Computed values

formula & space group & method & remark & result & expt. \\
\hline
YPd4Al & Cmmm & r²SCAN & - & modulus of rigidity 48.3 GPa; Young's modulus 130 GPa; Poisson ratio (ν) 0.35; mass per unit volume 8.64 g cm⁻³; incompressibility K 143 GPa; universal anisotropy index A^U 0.92 & - \\
LiInTeSe & I2$_{1}$2$_{1}$2$_{1}$ & r2SCAN+rVV10 & - & mean Bader charge on lithium atoms 0.88 e; mean Bader charge on indium atoms 1.00 e; mean Bader charge on tellurium atoms -0.82 e; mean Bader charge on selenium atoms -1.05 e & - \\
Ca2Ir2In3Ga & Cm & r²SCAN & metallic, and in good metals electrons carry most of the heat & bulk-to-shear modulus ratio 2.84; longitudinal acoustic velocity 3.57 km s⁻¹; transverse speed of sound 1.74 km s⁻¹; average sound speed v$_{avg}$ 1.96 km s⁻¹; θ$_{D}$ 210 K; κ$_{ph}$,min 0.51 W m⁻¹ K⁻¹ & - \\
ZnMnCr$_{2}$O$_{6}$ & R3 & r2SCAN+U & - & pressure derivative of the band gap 8.5 meV/GPa; calculated V(dE_g/dV) -1.86 eV; calculated direct band gap deformation potential ∂E$_{g}$,dir/∂ln V -1.98 eV; slope of ln(magnetic moment) vs. ln(volume) 0.31; incompressibility K 219 GPa & - \\
CrTiSnO$_{6}$ & P4$_{2}$nm & r2SCAN+U & - & formation energy -2.38 eV atom⁻¹ & - \\
YbAl$_{2}$Se$_{4}$ & Cccm & r²SCAN & - & shortest Al–Se distance 2.39 Å; shortest Yb–Se distance 3.13 Å & - \\
AgHgCl & Pmn2$_{1}$ & r2SCAN+rVV10 shifted to the HSE06 gap & - & calculated absorption onset relative to the band gap 0.41 eV; energy at which direct absorption first reaches 10 per micrometre 1.17 eV; direct optical absorption coefficient α at λ = 589 nm 45 per μm; ideal solar cell efficiency for a 0.5 μm thick absorber with direct absorption only 4.6 % & - \\
Cu$_{6}$Zn$_{2}$Si & C2/m & r²SCAN & - & g(E$_{F}$) 0.25 per eV per atom & - \\
Sr$_{2}$PdCu$_{4}$Ge$_{3}$ & P-4m2 & r²SCAN & - & calculated electronic band gap 0.00 eV & - \\
Ba2CoUO6 & Fm-3m & HSE & - & calculated smallest valence-to-conduction band separation at the same k-point 2.98 eV; calculated band-gap energy (incl. SOC) 2.73 eV & - \\
bismuth trifluoride & Pnma & r2SCAN shifted to the HSE06 gap & - & refractive index for 589 nm light polarised parallel to the a-axis 1.89; n$_{b}$(589 nm) 1.87; n$_{c}$(589 nm) 1.83 & BiF3 (cubic, Fm-3m): refractive index = 1.74 (at 589 nm); BiF3 (phase not stated): refractive index = 1.74 (at 589 nm) \\
CrAl3 & C2/m & r²SCAN & - & modulus of rigidity 74.5 GPa; Young's modulus 178 GPa; Poisson ratio (ν) 0.19; mass per unit volume 3.73 g cm⁻³; incompressibility K 96.5 GPa; universal anisotropy index A^U 0.34 & - \\